{"formula": "α-cristobalite SiO2(101) with 4.9 F per nm²", "case": "etch step (*O)SiF3 + CF3(g) → *O• + SiF3(CF3)(g) (CF3• breaking the last Si-O back bond, from the Si side; once the site has reacted with 2 HF), 1.63 nm² cell", "xc": "transition-state theory on rev-vdW-DF2//r2SCAN+rVV10", "remark": "r2SCAN+rVV10 missed its lab check on barriers; a lower path may exist; semilocal DFT tends to lower or remove radicals' barriers; the products lie above the transition state", "log10 reaction rate (s⁻¹ per free site, from gas, 1 Torr, 25 °C)": -33.6, "log10 reaction rate (s⁻¹ per free site, from gas, 1 Torr, 250 °C)": -18.5, "log10 reaction rate (s⁻¹ per free site, from gas, 1 Torr, 600 °C)": -10.2, "log10 of the forward rate constant (s⁻¹) at 25 °C, starting from the adsorbed reactant": -24.0}
{"formula": "(111)-oriented germanium in which every top surface atom carries one H atom", "case": "etch step (*Ge)Si(OH)3 + HCl(g) → *GeH + SiCl(OH)3(g) (HCl breaking the last Si-Ge back bond), supercell cross-section 1.25 nm²", "xc": "transition-state theory on RPBE//r2SCAN+rVV10", "remark": "r2SCAN+rVV10 missed its lab check on barriers", "log10 reaction rate (s⁻¹ per free site, from gas, 1 Torr, 25 °C)": -20.5, "log10 reaction rate (s⁻¹ per free site, from gas, 1 Torr, 250 °C)": -11.1, "log10 reaction rate (s⁻¹ per free site, from gas, 1 Torr, 600 °C)": -6.0}
{"formula": "β-Si₃N₄(0001) surface with 6.0 Si-H and 6.0 NH groups per nm²", "case": "etch step (*N)2(*NH)SiH + H2O(g) → (*N)2(*NH)Si(OH) + H2(g) (H2O replacing H), supercell cross-section 1.50 nm²", "xc": "transition-state theory on RPBE//r2SCAN+rVV10", "remark": "r2SCAN+rVV10 missed its lab check on barriers", "log10 reaction rate (s⁻¹ per free site, from gas, 1 Torr, 25 °C)": -28.9, "log10 reaction rate (s⁻¹ per free site, from gas, 1 Torr, 250 °C)": -15.9, "log10 reaction rate (s⁻¹ per free site, from gas, 1 Torr, 600 °C)": -8.9}
{"formula": "(0001) surface of fluorinated α-Al₂O₃, 15.3 F atoms/nm²", "case": "ligand transfer F* + SiBr4 → Br* + SiFBr3, which hands Br to a top Al atom (originally bonded to 3 O and 3 F), 1.37 nm^2 surface supercell", "xc": "transition-state theory on ωB97M-V//r2SCAN+rVV10", "remark": "r2SCAN+rVV10 missed its lab check on barriers; a higher saddle may lie on the way; a surface atom is also pulled from its site", "log10 of the rate per empty site in s⁻¹ for gas-phase reactant at 1 Torr crossing the barrier at 150 °C": -32.6, "log10 of the rate per empty site in s⁻¹ for gas-phase reactant at 1 Torr crossing the barrier at 250 °C": -26.1, "log10 of the rate per empty site in s⁻¹ for gas-phase reactant at 1 Torr crossing the barrier at 350 °C": -21.7, "base-10 logarithm of the forward rate constant in s⁻¹ at 150 °C, with the adsorbed state as the initial state": -24.7, "base-10 logarithm of the forward rate constant in s⁻¹ at 250 °C, with the adsorbed state as the initial state": -17.5, "base-10 logarithm of the forward rate constant in s⁻¹ at 350 °C, with the adsorbed state as the initial state": -12.6}
{"formula": "clean rutile TiO₂(110) surface", "case": "etch step *TiF + HF(g) → *TiF-F + H (on 1 O) (HF splitting its H-F bond; once the site has reacted with 1 HF), 1.15 nm^2 surface supercell", "xc": "transition-state theory on ωB97M-V//r2SCAN+rVV10", "remark": "not checked against measurements; a higher saddle may lie on the way; sensitive to the slab's thickness", "log10 of the rate per empty site in s⁻¹ for gas-phase reactant at 1 Torr crossing the barrier at 250 °C": 1.2, "log10 of the rate per empty site in s⁻¹ for gas-phase reactant at 1 Torr crossing the barrier at 600 °C": 1.8, "base-10 logarithm of the forward rate constant in s⁻¹ at 25 °C, with the adsorbed state as the initial state": -2.8, "base-10 logarithm of the forward rate constant in s⁻¹ at 250 °C, with the adsorbed state as the initial state": 4.1, "base-10 logarithm of the forward rate constant in s⁻¹ at 600 °C, with the adsorbed state as the initial state": 7.8}
{"formula": "hydrogen-passivated Si(100)-2×1 surface with one hydrogen atom on each dimer atom", "case": "etch step (*Si)2(*SiH)SiBr + Br2(g) → (*Si)2SiBr2 + *SiHBr (Br2 breaking the Si-Si dimer bond), supercell cross-section 1.18 nm²", "xc": "transition-state theory on RPBE//r2SCAN+rVV10", "remark": "r2SCAN+rVV10 missed its lab check on barriers; a lower path may exist; for an etchant aimed at that atom, though a free one may go elsewhere", "log10 reaction rate (s⁻¹ per free site, from gas, 1 Torr, 25 °C)": -10.4, "log10 reaction rate (s⁻¹ per free site, from gas, 1 Torr, 250 °C)": -5.0, "log10 reaction rate (s⁻¹ per free site, from gas, 1 Torr, 600 °C)": -2.0}
{"formula": "Si0.5Ge0.5(100)-(2×1), with one Cl on each dimer atom", "case": "etch step (*Ge)SiCl3 + Cl(g) → *Ge• + SiCl4(g) (Cl• breaking the last Si-Ge back bond, from the Si side; once the site has reacted with 2 Cl2), at a site where one Si atom starts bonded to Cl at 2.07, Cl at 2.07, Cl at 2.09, Cl at 2.68, Ge at 2.55 Å, 1.22 nm² cell", "xc": "transition-state theory on r2SCAN+rVV10", "remark": "this method missed its lab check on barriers; includes the strain of a crowded layer; one random arrangement of the alloy; semilocal DFT tends to lower or remove radicals' barriers; without the halogen atom's spin-orbit coupling", "log10 of the rate per empty site in s⁻¹ for gas-phase reactant at 1 Torr crossing the barrier at 25 °C": 4.2, "log10 of the rate per empty site in s⁻¹ for gas-phase reactant at 1 Torr crossing the barrier at 250 °C": 4.2, "log10 of the rate per empty site in s⁻¹ for gas-phase reactant at 1 Torr crossing the barrier at 600 °C": 4.3}
{"formula": "otherwise H-covered cubic SiC(001)-2×1 (3C polytype)", "case": "reaction H2O(g) → OH* + H* (dissociative adsorption) at the two atoms of one dimer (bare Si and bare Si), periodic surface cell, 1.52 nm²", "xc": "transition-state theory on rev-vdW-DF2//r2SCAN+rVV10", "remark": "r2SCAN+rVV10 missed its lab check on barriers", "base-10 logarithm of the per-site rate (s⁻¹, per free site) of barrier crossing from the gas at 1 Torr and 1350 °C": 4.8, "base-10 logarithm of the per-site rate (s⁻¹, per free site) of barrier crossing from the gas at 1 Torr and 1600 °C": 4.5, "base-10 logarithm of the rate constant (s⁻¹) at 1100 °C, with the adsorbed state as the initial state": 12.3, "base-10 logarithm of the rate constant (s⁻¹) at 1350 °C, with the adsorbed state as the initial state": 12.5, "base-10 logarithm of the rate constant (s⁻¹) at 1600 °C, with the adsorbed state as the initial state": 12.6}
{"formula": "hydroxylated bixbyite In2O3(111), with 3.4 bridging OH per nm²", "case": "reaction O-H* + InMe2Cl → O-InMeCl* + CH4 (first ligand exchange), 1.78 nm² cell", "xc": "transition-state theory on rev-vdW-DF2//r2SCAN+rVV10", "remark": "r2SCAN+rVV10 missed its lab check on barriers; a higher saddle may lie on the way", "base-10 logarithm of the per-site rate (s⁻¹, per free site) of barrier crossing from the gas at 1 Torr and 400 °C": 4.5, "base-10 logarithm of the rate constant (s⁻¹) at 100 °C, with the adsorbed state as the initial state": -0.4, "base-10 logarithm of the rate constant (s⁻¹) at 200 °C, with the adsorbed state as the initial state": 2.7, "base-10 logarithm of the rate constant (s⁻¹) at 300 °C, with the adsorbed state as the initial state": 4.8, "base-10 logarithm of the rate constant (s⁻¹) at 400 °C, with the adsorbed state as the initial state": 6.2}
{"formula": "otherwise uncovered (101̄0) surface of GaN", "case": "reaction H2(g) + C2H5* → H* + C2H6(g) (exchange with a surface group; the molecule's H atom bonds to the surface group's C atom, and the rest of the molecule stays on the surface) at a surface Ga atom, H* on an N next to the site, 1.32 nm² cell", "xc": "transition-state theory on r2SCAN+rVV10", "remark": "not checked against measurements", "base-10 logarithm of the per-site rate (s⁻¹, per free site) of barrier crossing from the gas at 1 Torr and 700 °C": -1.9, "base-10 logarithm of the per-site rate (s⁻¹, per free site) of barrier crossing from the gas at 1 Torr and 900 °C": -0.9, "base-10 logarithm of the per-site rate (s⁻¹, per free site) of barrier crossing from the gas at 1 Torr and 1100 °C": -0.3}
{"formula": "LaF₃(0001)", "case": "ligand transfer F* + HBr → Br* + HF, which hands Br to a top La atom (originally bonded to 9 F), 1.33 nm^2 surface supercell", "xc": "transition-state theory on rev-vdW-DF2//r2SCAN+rVV10", "remark": "r2SCAN+rVV10 missed its lab check on barriers; a lower path may exist; the products lie above the transition state", "log10 of the rate per empty site in s⁻¹ for gas-phase reactant at 1 Torr crossing the barrier at 250 °C": 4.3, "log10 of the rate per empty site in s⁻¹ for gas-phase reactant at 1 Torr crossing the barrier at 350 °C": 4.0, "base-10 logarithm of the forward rate constant in s⁻¹ at 150 °C, with the adsorbed state as the initial state": 10.3, "base-10 logarithm of the forward rate constant in s⁻¹ at 250 °C, with the adsorbed state as the initial state": 10.6, "base-10 logarithm of the forward rate constant in s⁻¹ at 350 °C, with the adsorbed state as the initial state": 10.9}